Computed values

## Cu2ZnSnS4 in Fmm2
B3PW91 results
calculated Eg: 1.48 eV